free pair of neutral magnesium and gallium atoms, spin-polarized (unrestricted), lowest state found
functional: scalar-relativistic LDA
remark: unlike r2SCAN's
net number of unpaired spins at a separation of 1.8 Å: 1

an isolated pair of neutral Ni and Ta atoms, lowest electronic state found, spin-unrestricted
functional: scalar-relativistic r2SCAN
net number of unpaired spins at a separation of 0.35 Å: 3
net number of unpaired spins at a separation of 0.4 Å: 3
net number of unpaired spins at a separation of 0.45 Å: 3
net number of unpaired spins at a separation of 0.5 Å: 3
net number of unpaired spins at a separation of 0.6 Å: 5
net number of unpaired spins at a separation of 0.7 Å: 5

free pair of neutral mercury and lead atoms, spin-polarized (unrestricted), lowest state found
functional: scalar-relativistic r2SCAN
net number of unpaired spins at a separation of 1.1 Å: 0.00
net number of unpaired spins at a separation of 1.2 Å: 0.00
net number of unpaired spins at a separation of 1.3 Å: 2
net number of unpaired spins at a separation of 1.4 Å: 2
net number of unpaired spins at a separation of 1.5 Å: 2
net number of unpaired spins at a separation of 1.6 Å: 2

free pair of neutral chlorine and technetium atoms, spin-polarized (unrestricted), lowest state found
functional: scalar-relativistic LDA
remark: unlike r2SCAN's
net number of unpaired spins at a separation of 1.3 Å: 0.00
net number of unpaired spins at a separation of 1.4 Å: 0.00
net number of unpaired spins at a separation of 1.5 Å: 2

free pair of neutral molybdenum and gold atoms, spin-polarized (unrestricted), lowest state found
functional: scalar-relativistic Hartree-Fock
remark: unlike r2SCAN's
net number of unpaired spins at a separation of 0.4 Å: 5
net number of unpaired spins at a separation of 0.6 Å: 5
net number of unpaired spins at a separation of 1.1 Å: 5
net number of unpaired spins at a separation of 1.2 Å: 5

an isolated pair of neutral Rb and Cs atoms, lowest electronic state found, spin-unrestricted
functional: scalar-relativistic r2SCAN
net number of unpaired spins at a separation of 0.9 Å: 0.00
net number of unpaired spins at a separation of 1 Å: 0.00
net number of unpaired spins at a separation of 1.2 Å: 2
net number of unpaired spins at a separation of 1.5 Å: 2
net number of unpaired spins at a separation of 1.6 Å: 0.00
net number of unpaired spins at a separation of 1.8 Å: 0.00

an isolated pair of neutral Mn and Hg atoms, lowest electronic state found, spin-unrestricted
functional: scalar-relativistic LDA
remark: unlike r2SCAN's
net number of unpaired spins at a separation of 0.6 Å: 1
net number of unpaired spins at a separation of 0.7 Å: 1
net number of unpaired spins at a separation of 0.8 Å: 1
net number of unpaired spins at a separation of 0.9 Å: 1
net number of unpaired spins at a separation of 1.3 Å: 3
net number of unpaired spins at a separation of 1.4 Å: 3

free pair of neutral potassium and iodine atoms, spin-polarized (unrestricted), lowest state found
functional: scalar-relativistic Hartree-Fock
remark: unlike r2SCAN's
net number of unpaired spins at a separation of 0.35 Å: 2

free pair of neutral argon and lanthanum atoms, spin-polarized (unrestricted), lowest state found
functional: scalar-relativistic r2SCAN
net number of unpaired spins at a separation of 3.25 Å: 3
net number of unpaired spins at a separation of 3.5 Å: 3

free pair of neutral sodium and phosphorus atoms, spin-polarized (unrestricted), lowest state found
functional: scalar-relativistic r2SCAN
remark: spin-contaminated, so the true ground state's may differ
net number of unpaired spins at a separation of 0.35 Å: 0.00
net number of unpaired spins at a separation of 0.4 Å: 0.00
net number of unpaired spins at a separation of 0.45 Å: 0.00

free pair of neutral technetium and tin atoms, spin-polarized (unrestricted), lowest state found
functional: scalar-relativistic LDA
remark: unlike r2SCAN's
net number of unpaired spins at a separation of 1.5 Å: 1

free pair of neutral technetium and bismuth atoms, spin-polarized (unrestricted), lowest state found
functional: scalar-relativistic r2SCAN
net number of unpaired spins at a separation of 1 Å: 2
net number of unpaired spins at a separation of 1.1 Å: 2
net number of unpaired spins at a separation of 1.2 Å: 2
net number of unpaired spins at a separation of 1.3 Å: 0.00
net number of unpaired spins at a separation of 1.4 Å: 0.00
net number of unpaired spins at a separation of 1.5 Å: 2

free pair of neutral titanium and rhodium atoms, spin-polarized (unrestricted), lowest state found
functional: scalar-relativistic r2SCAN
net number of unpaired spins at a separation of 0.25 Å: 1
net number of unpaired spins at a separation of 0.3 Å: 1
net number of unpaired spins at a separation of 0.35 Å: 1
net number of unpaired spins at a separation of 0.4 Å: 1
net number of unpaired spins at a separation of 0.45 Å: 1
net number of unpaired spins at a separation of 0.5 Å: 3

free pair of neutral selenium and niobium atoms, spin-polarized (unrestricted), lowest state found
functional: scalar-relativistic r2SCAN
net number of unpaired spins at a separation of 1.3 Å: 3
net number of unpaired spins at a separation of 1.4 Å: 3
net number of unpaired spins at a separation of 1.5 Å: 3
net number of unpaired spins at a separation of 1.6 Å: 3
net number of unpaired spins at a separation of 1.8 Å: 3
net number of unpaired spins at a separation of 2 Å: 3

free pair of neutral argon and ruthenium atoms, spin-polarized (unrestricted), lowest state found
functional: scalar-relativistic MP2
remark: less sure, as one determinant describes the pair poorly; unlike r2SCAN's
net number of unpaired spins at a separation of 2.2 Å: 2

free pair of neutral sulfur and xenon atoms, spin-polarized (unrestricted), lowest state found
functional: scalar-relativistic r2SCAN
remark: spin-contaminated, so the true ground state's may differ
net number of unpaired spins at a separation of 0.3 Å: 2

an isolated pair of neutral He and Ni atoms, lowest electronic state found, spin-unrestricted
functional: scalar-relativistic r2SCAN
net number of unpaired spins at a separation of 0.25 Å: 0.00
net number of unpaired spins at a separation of 0.3 Å: 0.00
net number of unpaired spins at a separation of 0.35 Å: 0.00
net number of unpaired spins at a separation of 0.4 Å: 0.00
net number of unpaired spins at a separation of 0.45 Å: 0.00
net number of unpaired spins at a separation of 0.5 Å: 0.00

free pair of neutral beryllium and calcium atoms, spin-polarized (unrestricted), lowest state found
functional: scalar-relativistic r2SCAN
net number of unpaired spins at a separation of 2.4 Å: 2
net number of unpaired spins at a separation of 2.6 Å: 2

free pair of neutral oxygen and krypton atoms, spin-polarized (unrestricted), lowest state found
functional: scalar-relativistic Hartree-Fock
remark: unlike r2SCAN's
net number of unpaired spins at a separation of 0.25 Å: 2

free pair of neutral barium and mercury atoms, spin-polarized (unrestricted), lowest state found
functional: scalar-relativistic r2SCAN
remark: spin-contaminated, so the true ground state's may differ
net number of unpaired spins at a separation of 3.25 Å: 0.00
net number of unpaired spins at a separation of 3.5 Å: 0.00

free pair of neutral beryllium and magnesium atoms, spin-polarized (unrestricted), lowest state found
functional: scalar-relativistic r2SCAN
net number of unpaired spins at a separation of 1.3 Å: 2
net number of unpaired spins at a separation of 1.4 Å: 2
net number of unpaired spins at a separation of 1.5 Å: 2
net number of unpaired spins at a separation of 1.6 Å: 2
net number of unpaired spins at a separation of 1.8 Å: 2
net number of unpaired spins at a separation of 2 Å: 2

an isolated pair of neutral Ca and Sr atoms, lowest electronic state found, spin-unrestricted
functional: scalar-relativistic LDA
remark: unlike r2SCAN's
net number of unpaired spins at a separation of 0.9 Å: 2
net number of unpaired spins at a separation of 1.2 Å: 2
net number of unpaired spins at a separation of 3 Å: 2

an isolated pair of neutral Y and Ag atoms, lowest electronic state found, spin-unrestricted
functional: scalar-relativistic r2SCAN
remark: spin-contaminated, so the true ground state's may differ
net number of unpaired spins at a separation of 0.4 Å: 0.00
net number of unpaired spins at a separation of 0.5 Å: 0.00
net number of unpaired spins at a separation of 2 Å: 0.00
net number of unpaired spins at a separation of 2.2 Å: 0.00
net number of unpaired spins at a separation of 2.4 Å: 0.00

free pair of neutral iodine and cesium atoms, spin-polarized (unrestricted), lowest state found
functional: scalar-relativistic ωB97M-V
remark: unlike r2SCAN's
net number of unpaired spins at a separation of 0.6 Å: 4
net number of unpaired spins at a separation of 1.6 Å: 0.00